Compound	Space group	Functional	Volume per atom [Å^3/atom]
Pd7As	Fm-3m	DFT-r2SCAN	15.0